Computed values

N(CH3)2* on Al/Cu-terminated η2-CuAl(001) (b < c < a) (surface cell area 1.23 nm²) was studied in RPBE//rev-vdW-DF2 (remark: not checked against measurements; the surface itself rearranges; may be far too high, as forms that rebuild the surface were set aside), where its Ē_f per adsorbate (θ = 6.5 nm⁻², zero of energy: CH4(g), NH3(g), H2(g)) equals 3.18 eV.
An ordered monolayer of the sulfonic acid C10H5F17O3S (R-SO3H → RSO3* + H*, R = 1H,1H,2H,2H-perfluorodecyl, H* on a surface anion) on pristine anatase TiO2(101) was studied in BEEF-vdW on rev-vdW-DF2 geometries (remark: not checked against measurements; a small difference, which magnifies errors), where its incremental reaction energy per added molecule (2.07 → 2.58 nm⁻², negative if exothermic) equals -3.0 eV and its incremental reaction energy per added molecule (2.58 → 3.45 nm⁻², negative if exothermic) equals -2.3 eV.
Within DD-PBE0 on HSE06 geometries, a Pt_Al center in w-aluminum nitride (charge -1, spin 1, about Cs symmetry, nucleus: N with 4 Al at 1.90 to 1.91 Å, 3.05 Å from the atom with the most spin) is found to have an isotropic part of the nitrogen-14 hyperfine tensor of 6.50 MHz, a ¹⁴N anisotropic hyperfine constant b (A∥ = a + 2b) of 1.03 MHz and a spin density integrated over the atom's Voronoi cell of 0.044 electrons.
Within ωB97M-V//r2SCAN+rVV10, the reaction O-H* + TiCl4 → O-TiCl3* + HCl (first ligand exchange) on hydroxylated hexagonal La2O3(0001) (10.0 OH nm⁻²) (1.20 nm² surface cell) (remark: r2SCAN+rVV10 missed its lab check on barriers; the products lie above the transition state; the saddle covers only part of the step) is found to have an E_TS − E(separated reactants) of -2.77 eV.
A P_i center in α-aluminium oxide (q = -1) was studied in r²SCAN, where its 4th shortest P–Al interatomic distance equals 2.21 Å and its spring constant along the line from phosphorus to the 4th closest aluminum atom equals 10.5 eV/Å².
Within harmonic transition-state theory on r2SCAN+rVV10//rev-vdW-DF2, H loss from adsorbed HCOOH to give COOH* and H* on Ir(111) after preadsorption of 1.9 C5H5 per nm² (surface cell area 1.61 nm²) (remark: the same calculation in rev-vdW-DF2 missed its lab check on clean surfaces' barriers; the layer has a lower arrangement that the search missed; any barrier to entering the layer is left out) is found to have a common logarithm of the reaction probability per surface collision from the gas phase at 300 °C, layer blocking not included of -0.6.
Within BEEF-vdW on rescaled rev-vdW-DF2 geometries, a substitutional Zr atom in the top layer of Ti(0001) (remark: the same calculation in rev-vdW-DF2 missed its lab check on pure metals; magnetic, but relaxed without spin) is found to have a substitution energy of Zr for Ti relative to bulk Zr and bulk Ti of -0.13 eV and a segregation energy relative to the equivalent site 4.5 Å below the surface (negative if this site is favored) of -0.33 eV.
Within GGA-PBEsol, the band of the bend of CH bonded to two C and Ru (the 5th highest in wavenumber of 5 such; one mode per cell) at the reacting site after the step RuCp2 → C10H9Ru* + H* (RuCp2 dissociates at a C-H bond of a ring) on Ru(0001), with a quarter layer of O in hcp hollows (2×2) (1.0 nm² cell) (remark: not checked against measurements; the product may have lower forms) is found to have an IR intensity per cell with the field normal to the surface of 1.5 km/mol.
An O atom (bonded to 1 In, 1 Ga and 2 Zn; to 1 Ga and 2 Zn without the defect; 3.77 Å from the defect) at an O vacancy holding two H (charge +2; as one H on metal and a hydroxyl; the missing O was bonded to 1 In, 1 Ga and 1 Zn; nearest metals Ga at 1.7 Å, In at 2.3 Å, Zn at 2.4 Å, In at 3.3 Å and Zn at 3.4 Å) in amorphous In-Ga-Zn oxide (In:Ga:Zn = 2:1:2) was studied in HSE06 on r2SCAN geometries (remark: such values missed their lab check; a learned potential made the glass), where its C_Q (e²qQ/h) of ¹⁷O equals 1.63 MHz.
Within r2SCAN+rVV10, a shorted MIM capacitor with a wurtzite Al0.86Sc0.14N(0001) dielectric and Ni(111) electrodes (thickness 8 cation planes, zigzag-chain ordered alloy (minority cation), fcc Ni electrodes strained to the film's lattice, abrupt monodomain model, evaluated at the interface P points away from) (remark: not checked against measurements) is found to have a distance along the interface normal from the film's last cations to the 1st electrode layer of 2.42 Å, an out-of-plane buckling of the electrode's atomic layer adjacent to the film of 0.32 Å, a Q_Bader/A of the electrode's nearer half of 2.72 e/nm², a mean magnetic moment in the electrode's first plane of 0.76 μB, a mean Bader charge q_Bader of the film's outermost N of -2.02 e and a maximum protrusion of film nitrogen beyond the film's outermost cations of 0.80 Å.
Hf on Al's site in Ga7AlAs8 (space group F-43m) (an ordered alloy) was studied in DD-RSH-CAM (remark: this method missed its lab check on levels), where its zero-phonon transition energy for hole capture by the q = 0 defect equals 1.37 eV, its Franck–Condon relaxation energy on hole trapping by the 0 charge state equals 0.08 eV, its PL peak position for radiative hole capture by the 0 charge state equals 1.30 eV and its free-to-bound emission linewidth at 300 K (hole capture in charge state 0) equals 0.15 eV.
chlorotrimethylsilane on the clean Re(0001) surface (adsorbed without dissociation, 0.95/nm²) was studied in r2SCAN+rVV10 (remark: at best metastable, as a reacted form is lower in r2SCAN+rVV10), where its substrate deformation energy E_def,sub equals 0.04 eV, its adsorbate distortion energy equals 0.05 eV, its ΔE_int of the deformed adsorbate and slab equals -0.93 eV and its adsorption energy contribution from nonlocal vdW correlation equals -0.50 eV.
gaseous GeCl3(OEt) (name: trichloro(ethoxy)germane) was studied in G0W0@ωB97X-D3(BJ)//ωB97X-D3(BJ), where its IE of occupied level 1, numbered from the top with degenerate levels merged equals 11.4 eV, its IE of occupied level 2, numbered from the top with degenerate levels merged equals 11.9 eV, its IE of occupied level 3, numbered from the top with degenerate levels merged equals 12.2 eV, its IE of occupied level 4, numbered from the top with degenerate levels merged equals 12.7 eV, its IE of occupied level 5, numbered from the top with degenerate levels merged equals 13.0 eV and its IE of occupied level 6, numbered from the top with degenerate levels merged equals 13.7 eV.
A C atom (in C2H5; bonded to 3 H and C, and to Ta of the surface) of reacted ZnEt2 (split into C2H5Zn (on Ta) and C2H5 (on Ta)) on bare Ta(110) (coverage 0.81 per nm²) was studied in PBEsol ΔSCF on r2SCAN+rVV10 geometries (remark: not checked against measurements; other products may be lower), where its C 1s core-level shift vs. C bonded to 3 H and C in gaseous DEZ (adsorbate-free surface work function added) equals -0.56 eV.
Al(dmap)Cl2 adsorbed on Al-terminated NiAl(100) (dmap: 1-dimethylamino-2-propoxide) was studied in detailed balance with unit sticking on r2SCAN+rVV10//rev-vdW-DF2 (remark: the same calculation in rev-vdW-DF2 missed its lab check on binding energies), where its lg(k_des/s⁻¹) at T = 200 °C equals -11.1, its lg(k_des/s⁻¹) at T = 300 °C equals -6.0 and its lg(k_des/s⁻¹) at T = 400 °C equals -2.4.
wurtzite AlN with Zr on 6.25% of the cation sites and compensating vacancies on 2.08% of the cation sites ((0001) film at -1% biaxial strain, one quasi-random Al44Zr3N48 cell, uniform polarization reversal through the layered hexagonal structure) was studied in LDA (remark: the same calculation in r2SCAN+rVV10 missed its lab check; real films switch at far lower fields), where its E_c (intrinsic, max. path slope, forward) equals 33.0 MV/cm and its backward-switching intrinsic E_c, from the steepest gradient of the energy–polarization path equals 33.0 MV/cm.
Within RPBE//r2SCAN+rVV10, the reaction Cl* + SiH3* → SiH3Cl (ligand's removal by a reducing agent's fragment; following SiH3Cl → SiH3* + Cl*; the grafted Si is bonded to three Cu of the surface) on bare Cu(111) (0.88 nm² cell) (remark: not checked against measurements) is found to have a ΔE_rxn (separated products) of -0.10 eV, a surface reaction energy excluding product desorption of 0.46 eV and an E_des of the gaseous product of -0.56 eV.
the 8-formula-unit perovskite BaZrO3 cell containing 1 N and 1 F in place of O atoms (lowest-energy configuration found, zero stress, Pmm2, pseudocubic axes a ≤ b ≤ c) was studied in r2SCAN+rVV10 (remark: not checked against measurements; its symmetry isn't settled; includes local shifts around the defects), where its mean Zr polar displacement ⟨u_a⟩ equals 0.002 Å, its polar displacement parallel to b averaged over zirconium sites equals 0.000 Å, its average c-axis polar displacement of zirconium atoms equals 0.000 Å and its ionic polarisation using formal charges equals 0.4 μC/cm2.
Within PW6B95-D3(BJ)//ωB97X-D3(BJ), the reactant complex of the gas-phase protolysis MoCp2Cl2 + HCOOH → Mo(HCOO)CpCl2 + CpH (spin multiplicity 1) (remark: not checked against measurements) is found to have an enthalpy relative to the separated reactants at 298 K of -52.0 kJ mol⁻¹.
Within transition-state theory on RPBE//r2SCAN+rVV10, the etch step (*O)3SiF + HCl(g) + NH3(g) → (*O)2SiClF + *OH + NH3(g) (HCl breaking the Si-O back bond, with NH3 as the proton's relay) on amorphous SiO2 with 4.1 OH per nm² (at the Si that starts bonded to F at 1.58, O at 1.60, O at 1.61 and O at 1.63 Å, whose 1.63 Å bond breaks, 1.45 nm² cell) (remark: r2SCAN+rVV10 missed its lab check on barriers; a higher saddle may lie on the way; a proton is already shared or passed in the adsorbed state; one patch of a glass that a learned potential made; one site of one small amorphous model; the reference surface relaxed to a lower form; the saddle covers only a later part of the step; the surface is metastable, as it has a lower form) is found to have a log10 k (k in s⁻¹, reaction from the adsorbed state, 25 °C) of -10.2, a log10 k (k in s⁻¹, reaction from the adsorbed state, 250 °C) of -0.4 and a log10 k (k in s⁻¹, reaction from the adsorbed state, 600 °C) of 4.9.
An ordered monolayer of the thiol C11H22S (R-SH → RS* + H*, R = undec-10-enyl, H* on a surface anion) on uncoated GaN(10-10) substrate (Γ = 4.06 molecules nm⁻², 2/cell) was studied in r2SCAN+rVV10 on rev-vdW-DF2 geometries (remark: this kind of calculation missed its lab check; such changes were mostly too negative), where its coating-induced vacuum level shift without band bending equals -0.57 eV.
Within rev-vdW-DF2//r2SCAN+rVV10, the ligand transfer F* + Zn(C2H5)2 → C2H5* + ZnF(C2H5), which hands C2H5 to a top Zn atom (originally bonded to 4 F and 1 O) on fluorinated wurtzite ZnO(10-10), with 11.9 F per nm² (1.34 nm² cell) (remark: r2SCAN+rVV10 missed its lab check on barriers; a more strongly bound state lies off this path; its electronic state is in doubt; other bonds change too; the saddle may be that of another motion; the surface is metastable, as it has a lower form) is found to have an overall activation energy with desorption included, taken as the largest climb from any state to a later one of 0.73 eV.
An O atom (bonded to 3 Ga at 1.85 to 1.88 Å) (the higher in coupling of 2 such) in Ga2O3 in the amorphous state (quenched structure 8, no defects) was studied in r²SCAN (remark: such values missed their lab check; a learned potential made the glass), where its C_Q (e²qQ/h) of ¹⁷O equals 5.40 MHz and its asymmetry parameter of the nuclear quadrupole interaction equals 0.26.
A Se_O center in zircon-type ZrSiO4 was studied in r²SCAN, where its closest selenium–oxygen distance, charge state +3 equals 1.76 Å, its Se off-site displacement, q = +3 equals 0.87 Å, its closest selenium–silicon distance, charge state +1 equals 2.15 Å, its Se off-site displacement, q = +1 equals 0.51 Å, its closest selenium–silicon distance, charge state 0 equals 2.10 Å and its Se off-site displacement, q = 0 equals 0.50 Å.
Within one-shot HSE06 on r2SCAN+rVV10 orbitals and geometries, a free-standing (-101) film of 8 cation layers cut from monoclinic (P21/c) HfO2 (with 5 H2O taken up on each face per 35 Å² cell) (remark: not checked against measurements; some molecules are loosely bound and turn easily; sensitive to the arrangement of H; the k-mesh can miss a band edge) is found to have an ionization energy averaged over both surfaces of 6.71 eV and a mean of the top- and bottom-surface EAs of 0.92 eV.
The removal of one surface atom as H2O(g) on hydroxylated MgO(111), with 13.1 bridging OH per nm², after adsorbing 4.4 HCl per nm² (0.92 nm² cell) was studied in rev-vdW-DF2//r2SCAN+rVV10 (remark: not checked against measurements; a rebuilt layer, which a real surface needn't reach; an upper bound), where its removal energy at the easiest site found, with any ligands taken from the surface equals 0.83 eV.
Within DD-PBE0 on HSE06 geometries, a Hg_Ge center in diamond-cubic germanium (at the measured lattice, charge -1, spin 1/2, about Cs symmetry, nucleus: Ge with 4 Ge at 2.44 to 2.46 Å, 6.23 Å from the atom with the most spin, mean of 2 alike) (remark: probably depends on the cell's size; sensitive to the k-mesh; the isotropic part lacks core polarization) is found to have an isotropic component of the germanium-73 hyperfine tensor of -4.05 MHz and a ⁷³Ge axial hyperfine parameter b (defined by A∥ = a + 2b) of -1.74 MHz.
the reaction Ir(C2H4)2(Cp)* + H* → Ir(C2H4)2* + CpH* on Si-terminated IrSi(011) (axes b < a < c) was studied in rev-vdW-DF2 (remark: this method puts whole depositions too far uphill), where its ΔE_r (each adsorbed species calculated separately) equals -1.66 eV.
Within r²SCAN, amorphous Ga-Zn-O (Ga:Zn = 1:1) containing one interstitial O2 molecule (mean over near-void sites) (remark: a learned potential made the glass; not checked against measurements, and a related check on crystals missed) is found to have a trap depth E_c − E_t (−2/0) of 0.68 eV, a trap depth E_c − E_t (−1/0) of 0.71 eV and a trap depth E_c − E_t (−2/−1) of 0.66 eV.
Within transition-state theory on r2SCAN+rVV10, the reaction SiH3(g) + H* → SiH4(g) (abstraction by a radical) at a surface C atom on C(001)-(2×1):H (1.01 nm² surface cell) (remark: this method missed its lab check on barriers) is found to have a log10(rate/s⁻¹) per free site from the gas at 1 Torr, 700 °C of 1.5, a log10(rate/s⁻¹) per free site from the gas at 1 Torr, 900 °C of 2.1 and a log10(rate/s⁻¹) per free site from the gas at 1 Torr, 1100 °C of 2.5.
Within r²SCAN, an O vacancy with added N near the interface of amorphous Al2O3 on β-Ga2O3(-201) (1.1 Å into the amorphous Al2O3 from interface 1) (remark: one site in one model; not checked against measurements) is found to have an energy required to remove the N atom to a free neutral atom at fixed defect charge +1 of 5.00 eV, an energy required to remove the N atom to a free neutral atom at fixed defect charge 0 of 6.78 eV and a binding energy (positive if bound) relative to a free N atom (Fermi level at the CBM of β-Ga2O3) of 7.54 eV.
Within r2SCAN-D4 on a saddle from the learned potential OrbMol-v2, the gas-phase oxygen transfer PtCl2(CO)2 + N2O → PtOCl2(CO)2 + N2 (remark: not checked against measurements; DFT didn't confirm this saddle; strong spin-orbit coupling is left out; a far lower saddle may exist) is found to have an electronic energy of the singlet transition state relative to the separated reactants of 260.6 kJ mol⁻¹.